DFT results

At the r2SCAN level, trigonal Ca₂SrBaO₂Te₂ (No. 156) shows a lowest optical phonon at the zone centre (negative if imaginary) of 47.78 cm⁻¹, a mean electronic relative permittivity of 4.267, a long-wavelength refractive index (mean over directions) of 2.066 and a birefringence (extraordinary less ordinary index) of -0.024.

According to PBEsol+D3, CuAlTe2 (I-42d) (-2.4% biaxial strain in the (001) plane) has a lowest optical phonon at the zone centre (negative if imaginary) of 43.01 cm⁻¹.

According to PBEsol, orthorhombic Y₄AsBiSb₂ (No. 65) (biaxial ε∥ = -3.6%, (001) plane) has a lowest optical phonon at the zone centre (negative if imaginary) of 63.30 cm⁻¹.

At the LDA level, tetragonal RuV (No. 123) shows a lowest optical phonon at the zone centre (negative if imaginary) of 73.75 cm⁻¹.

At the PBEsol level, monoclinic NbTa₂CN₂ (No. 6) shows a lowest optical phonon at the zone centre (negative if imaginary) of 131.7 cm⁻¹, an electron-phonon coupling constant λ of 0.322 and an electrons' mean free path at 300 K of 9.088 nm.

At the r2SCAN level, monoclinic AlGaZn₂ (No. 12) (at p = 12 GPa) shows a lowest optical phonon at the zone centre (negative if imaginary) of 92.54 cm⁻¹.

At the HSE06 level, hexagonal NiTiAs (No. 194) shows a lowest optical phonon at the zone centre (negative if imaginary) of -156.4 cm⁻¹.

At the PBEsol level, Mg2La3Zn (Cmmm) shows a lowest optical phonon at the zone centre (negative if imaginary) of 24.95 cm⁻¹, an electron-phonon coupling constant λ of 0.666 and an electrons' mean free path at 300 K of 2.420 nm.

At the PBEsol level, rhombohedral BiInRb₂I₆ (No. 148) (biaxial ε∥ = -1.2%, (112̄0) plane) shows a lowest optical phonon at the zone centre (negative if imaginary) of 20.28 cm⁻¹.

At the Stillinger-Weber (force field) level, trigonal Hg₃Cd₅S₈ (No. 156) (-3% (0001) biaxial strain, out-of-plane dimension fixed) shows a lowest optical phonon at the zone centre (negative if imaginary) of 26.81 cm⁻¹.

At the PBEsol level, HfAgZn (P-6m2) shows a lowest optical phonon at the zone centre (negative if imaginary) of 82.66 cm⁻¹.

According to rev-vdW-DF2, trigonal InKSe₂ (No. 164) has a lowest optical phonon at the zone centre (negative if imaginary) of 89.47 cm⁻¹.

According to LDA, 3R-copper gallium oxide has a lowest optical phonon at the zone centre (negative if imaginary) of 135.2 cm⁻¹, a mean electronic relative permittivity of 5.984, a long-wavelength refractive index (mean over directions) of 2.446 and a birefringence (extraordinary less ordinary index) of -0.311.

At the MACE-MPA-0 (machine-learned potential) level, Ga2BiSbSe8 (Cmmm) shows a lowest optical phonon at the zone centre (negative if imaginary) of -64.59 cm⁻¹.

According to PBEsol, cubic RhNbGe (No. 216) has a lowest optical phonon at the zone centre (negative if imaginary) of 204.1 cm⁻¹ and a birefringence (extraordinary less ordinary index) of 0.000.

According to HSE06, cubic LiRb₂Sb (No. 216) has a lowest optical phonon at the zone centre (negative if imaginary) of 66.40 cm⁻¹.

According to HSE06, monoclinic ScGaK₂O₄ (No. 10) has a lowest optical phonon at the zone centre (negative if imaginary) of 117.1 cm⁻¹.

At the PET-MAD-S 1.6 (machine-learned potential) level, tetragonal Ca₄Se₃Te (No. 139) shows a lowest optical phonon at the zone centre (negative if imaginary) of 71.77 cm⁻¹.

At the BLYP level, Ca2H3Br (P-3m1) shows a lowest optical phonon at the zone centre (negative if imaginary) of 84.06 cm⁻¹.

According to PBEsol, triclinic Au₂BaSiTe₃Se (No. 1) has a lowest optical phonon at the zone centre (negative if imaginary) of 22.48 cm⁻¹.

At the PBEsol0 level, monoclinic Sr₄BaN₂Te₂ (No. 12) shows a lowest optical phonon at the zone centre (negative if imaginary) of 53.59 cm⁻¹.

At the r2SCAN level, monoclinic K₂S₂O₅ (No. 11) (biaxial ε∥ = -1.5%, (001) plane) shows a lowest optical phonon at the zone centre (negative if imaginary) of 58.27 cm⁻¹.

According to PBEsol, trigonal Y₂CF₂ (No. 164) has a lowest optical phonon at the zone centre (negative if imaginary) of 139.7 cm⁻¹.

According to r2SCAN, rhombohedral PbSi₈C (No. 160) has a lowest optical phonon at the zone centre (negative if imaginary) of 44.46 cm⁻¹.

At the PET-OMAD-S+D3(BJ) (machine-learned potential) level, trigonal Cd₃MgSeTe₃ (No. 156) shows a lowest optical phonon at the zone centre (negative if imaginary) of 21.53 cm⁻¹, a mean lattice thermal conductivity at 300 K of 2.778 W/(m K), a lattice thermal conductivity across the c axis at 300 K of 3.001 W/(m K), a lattice thermal conductivity along the c axis at 300 K of 2.331 W/(m K) and a mean lattice thermal conductivity at 300 K with a single isotope of each element of 2.816 W/(m K).

According to HSE06, W3Rh (Pm-3n) has a lowest optical phonon at the zone centre (negative if imaginary) of 62.20 cm⁻¹.

At the PBEsol level, hexagonal Cd₂Sc (No. 191) (cell parameters taken from ScZn₂) shows a lowest optical phonon at the zone centre (negative if imaginary) of -27.27 cm⁻¹.

At the r2SCAN level, K2NiF4-type VSr₂O₄ (biaxial ε∥ = +2.4%, (100) plane) shows a lowest optical phonon at the zone centre (negative if imaginary) of 117.5 cm⁻¹.

At the LDA level, ZnMoO4 (I41/a) (remark: doubtful: it relaxed to a cell whose proportions differ from the given one's by over 8%) shows a lowest optical phonon at the zone centre (negative if imaginary) of -31.61 cm⁻¹.

According to HISS, tetragonal AlInZr₂ (No. 123) (biaxial ε∥ = -0.5%, (100) plane) has a lowest optical phonon at the zone centre (negative if imaginary) of 107.1 cm⁻¹.

At the PET-MAD-S 1.6 (machine-learned potential) level, Zr2CuAl (I4/mmm) shows a lowest optical phonon at the zone centre (negative if imaginary) of 99.34 cm⁻¹.

At the HSE06 level, cubic Al₃Ge (No. 225) shows a lowest optical phonon at the zone centre (negative if imaginary) of 123.9 cm⁻¹.